DFT results

According to DFT-r2SCAN, AlIrO6Sr2 in Fm-3m, #225 has a real part of the relative permittivity at 633 nm of 3.0 and an optical dielectric constant (imaginary part, 633 nm) of 0.46.
According to r²SCAN+rVV10, C14H14BrF3O2 in P-1, #2 has a hole effective mass at 3° from [111] of 5.4 m₀.
At the DFT-r2SCAN level, BaLa2Ni9 in R-3m shows a principal component of the electric field gradient at the barium site of 14.2 ×10²¹ V/m², an asymmetry parameter η of the Ba EFG tensor of 0.00, a Ba quadrupolar coupling constant CQ (absolute value) of 81.1 MHz, a highest Ba NQR frequency of 40.6 MHz, a principal component of the electric field gradient at the lanthanum site of 1.45 ×10²¹ V/m² and an asymmetry parameter η of the La EFG tensor of 0.00.
According to DFT-r2SCAN, Al3CuPd2Zn3 in P-62m, #189 has a V/N of 14 A^3/atom.
According to DFT-r2SCAN, Mg2Bi in I4/mmm has a calculated energy gap including spin-orbit interaction of 0.00 eV.
At the r²SCAN+rVV10 level, Bi2LaRh in P4/nmm, #129 shows a m(Rh) of 0.42 μB.
At the DFT-r2SCAN level, Mo3Ta2Ti in P4/mmm, #123 shows a density of states at the Fermi energy including spin-orbit interaction of 1.08 per eV per atom.
At the r²SCAN+rVV10 level, BCl20Cs3Zr7 in R-3c, #167 shows an elastic stiffness C11 of 39.9 GPa, an elastic stiffness C12 of 12.4 GPa, an elastic stiffness C13 of 14.2 GPa, an elastic stiffness C33 of 49.4 GPa, an elastic stiffness C44 of 18.5 GPa and an elastic stiffness C14 of -2.7 GPa.
According to r²SCAN+U, InGa2MoO6 in C2/c has an avg. spin mag. moment per Mo (own + induced) of 3 μB.
At the DFT-r2SCAN level, Co3AuAl4 in P4/mmm shows a colour parameter L* of 70, a color coordinate a* of -4, a CIE b* of -4 and a C* value in CIELAB color space of 6.
According to DFT-r2SCAN, AuCu2Pt in Fm-3m, #225 has a reflectance (λ = 450 nm) of 52 %, a reflectance (λ = 550 nm) of 60 %, a reflectance (λ = 633 nm) of 65 % and a reflectance (λ = 650 nm) of 65 %.
At the r²SCAN+rVV10 level, Sn4SbAs2 in I-42m shows a ΔEf of 0.0 eV atom⁻¹.
At the DFT-r2SCAN level, C3In3Sc2Ti4 in C2/c, #15 shows a calculated E_gap of 0.0 eV.
According to DFT-r2SCAN, BaMnGe in P4/nmm has a principal component of the electric field gradient at the barium site of 4.55 ×10²¹ V/m², an asymmetry parameter η of the Ba EFG tensor of 0.00, a Ba quadrupolar coupling constant CQ (absolute value) of 26.0 MHz, a highest Ba NQR frequency of 13.0 MHz, a principal component of the electric field gradient at the manganese site of 1.35 ×10²¹ V/m² and an asymmetry parameter η of the Mn EFG tensor of 0.00.
According to DFT-r2SCAN, CaSi2 (calcium disilicide) in P4332, #212 has a ΔEf of -0.4 eV atom⁻¹. In the lab, CaSi2 (R-3m) shows a formation enthalpy of -151 kJ/mol, or -0.5217 eV/atom.
At the DFT-r2SCAN level, CuIrNi2 in P4/mmm, #123 shows a maximum spin moment within an atomic sphere of 0.63 μB.
At the DFT-r2SCAN level, Ag2Se6UV2 in C2/m, #12 shows an effective mass of electrons along the crystallographic b axis of 0.97 m₀, a me* at 2° from a of 4.1 m₀ and an electron effective mass at 2° from c* of 7.7 m₀.
At the r²SCAN+U level, Ge2HgNiO6 in C2/c, #15 shows a ΔE_hull of 30 meV/atom, a mass density of 6.79 g/cm³ and a formation enthalpy with spin-orbit coupling of -1.480 eV atom⁻¹.
According to DFT-r2SCAN, PdSr3Zn in P21/m, #11 has an elastic stiffness C44 of 13.2 GPa, an elastic stiffness C55 of 7.5 GPa, an elastic stiffness C66 of 13.2 GPa, an elastic stiffness C15 of 8.0 GPa, an elastic stiffness C25 of -3.4 GPa and an elastic stiffness C35 of -2.8 GPa.
At the DFT-r2SCAN level, Na11O8Zn2 in Pmm2, #25 shows a V/N of 14 A^3/atom.
At the DFT-r2SCAN level, Au5LaY4 in P4/mmm, #123 shows an absorption cross section per particle volume (C_abs/V) for a small sphere immersed in water, 400 to 700 nm of 31 μm²/μm³ and an absorption cross section per particle volume (C_abs/V) for a small sphere immersed in water, 700 to 1350 nm of 6.7 μm²/μm³.
At the DFT-r2SCAN level, CrN2Sc in R-3m, #166 shows a n(Sc 3d) per atom summed over filled states of 1.5, an occupied Sc 3d band center relative to the valence band maximum of -3.67 eV, a n(Cr 3d) per atom summed over filled states of 4.3, an occupied Cr 3d band center relative to the valence band maximum of -2.53 eV, a n(N 2p) per atom summed over filled states of 4.3 and an occupied N 2p band center relative to the valence band maximum of -3.75 eV.
At the DFT-r2SCAN level, Sr3Zn9In2 in Immm shows an interband part of Im ε(ω) at a photon energy of 0.5 eV of 88, an interband part of Im ε(ω) at a photon energy of 0.75 eV of 59, an interband part of Im ε(ω) at a photon energy of 1 eV of 47, an interband part of Im ε(ω) at a photon energy of 1.25 eV of 37, an interband part of Im ε(ω) at a photon energy of 1.5 eV of 30 and an interband part of Im ε(ω) at a photon energy of 2 eV of 21.
According to r²SCAN+rVV10, Ag2BaSe4Te in I222, #23 has an Ag 4d partial density of states at the Fermi level per eV per Ag atom of 0.003, a Ba 5d partial density of states at the Fermi level per eV per Ba atom of 0.004, a Te 5s partial density of states at the Fermi level per eV per Te atom of 0.00, a Te 5p partial density of states at the Fermi level per eV per Te atom of 0.038 and a Se 4p partial density of states at the Fermi level per eV per Se atom of 0.015.
According to DFT-r2SCAN, La5PtAg4 in P4/mmm has an average Bader charge of La of 1.36 e, an average Bader charge of Pt of -1.73 e and an average Bader charge of Ag of -1.27 e.
According to r²SCAN+rVV10, As2OSeSr5 in Cmc21, #36 has a ΔE_hull of 86 meV/atom, a cohesive energy Ec of 4.29 eV atom⁻¹ and a mass density of 4.44 g/cm³.
According to DFT-r2SCAN, Sc6Mg5Sn in Cmmm has a Sc 3d partial density of states at the Fermi level per eV per Sc atom of 1.14, a Sn 5s partial density of states at the Fermi level per eV per Sn atom of 0.007 and a Sn 5p partial density of states at the Fermi level per eV per Sn atom of 0.15.
At the r²SCAN+rVV10 level, Br6Pr4Si in Pbam, #55 shows a ΔEf of -1.8 eV atom⁻¹.
According to r²SCAN+rVV10 shifted to the HSE06 gap, ZrF4 in Ccce has a direct absorption onset at α = 1 μm⁻¹ of 7.95 eV, a calculated E_onset − Eg of 0.08 eV, a direct absorption onset at α = 10 μm⁻¹ of 8.42 eV, an absorption coefficient at 589 nm from direct transitions of 0.00 per μm and an ideal solar cell efficiency for a 0.5 μm thick absorber with direct absorption only of 0.0 %.
At the DFT-HSE06 level, AlGeTe3 in P-31m, #162 shows a calculated minimum direct band gap of 1.78 eV, a calculated energy gap including spin-orbit interaction of 1.39 eV and a calculated minimum vertical band gap in the presence of SOC of 1.47 eV.
At the r²SCAN+rVV10 level, C10H16MnO9S in P21 shows an electron effective mass mn* (density of states) of 5.7 m₀, an effective density of states at the conduction band edge at 300 K of 3.4e+20 cm⁻³, a separation between the lowest conduction band and the next one of the same spin of 0.00 eV, a density-of-states mass md* for holes of 17 m₀, a valence band effective density of states Nv at 300 K of 1.8e+21 cm⁻³ and a ΔE to next VB (same spin) of 0.13 eV.
At the r²SCAN + SOC level, Ag3F8Na3Zn in R-3m, #166 shows a band gap Eg including spin-orbit coupling (r2SCAN) of 2.18 eV.